{"formula": "delta-Ni₅Ga₃", "xc": "DFT-PBE", "E_f [eV atom⁻¹]": -0.4}
{"formula": "three-layer Aurivillius La₂Bi₂Ti₃O₁₂", "xc": "DFT-r2SCAN", "E_f [eV atom⁻¹]": -3.0}
{"formula": "TiFe3Co4", "sg": "Im-3m", "xc": "DFT-r2SCAN", "E_f [eV atom⁻¹]": -0.2}
{"formula": "thallium gallium selenide (TlGaSe₂)", "sg": "I4/mcm", "xc": "DFT-r2SCAN", "E_f [eV atom⁻¹]": -0.7}
{"formula": "iridium fluoride (IrF₅)", "sg": "Cmc2₁", "xc": "DFT-r2SCAN", "E_f [eV atom⁻¹]": -1.6}
{"formula": "potassium ruthenium oxide (K₃RuO₄)", "sg": "P1̄", "xc": "DFT-r2SCAN", "E_f [eV atom⁻¹]": -1.5}
{"formula": "S₂O₃F₂", "sg": "P1", "xc": "r2SCAN+D4", "E_f [eV atom⁻¹]": -1.2}
{"formula": "RbBa₂IO₆", "sg": "P2₁/m", "xc": "DFT-PBE", "E_f [eV atom⁻¹]": -1.7}
{"formula": "Ba₂LuO₃Cl", "sg": "P4/nmm", "xc": "DFT-r2SCAN", "E_f [eV atom⁻¹]": -3.3}
{"formula": "Cu₂Ni₆O₇(OH)₂", "sg": "C2/m", "xc": "r2SCAN+rVV10", "E_f [eV atom⁻¹]": -1.1}
{"formula": "NpOsB4", "sg": "Pbam", "xc": "DFT-r2SCAN", "E_f [eV atom⁻¹]": -0.5}
{"formula": "K2LiInAs2", "sg": "Ibam", "xc": "HSEsol", "E_f [eV atom⁻¹]": -0.6}
{"formula": "CaSnSiO₅", "sg": "C2/c", "xc": "r2SCANh", "E_f [eV atom⁻¹]": -2.8}
{"formula": "KB₂F₇", "sg": "R3̄m", "xc": "PBE0", "E_f [eV atom⁻¹]": -3.1}
{"formula": "rubidium manganese chromium sulfide (RbMnCrS₂)", "sg": "P4₂/mmc", "xc": "DFT-r2SCAN", "E_f [eV atom⁻¹]": -1.1}
{"formula": "Tl₂SiS₃", "sg": "P1̄", "xc": "DFT-r2SCAN", "E_f [eV atom⁻¹]": -0.7}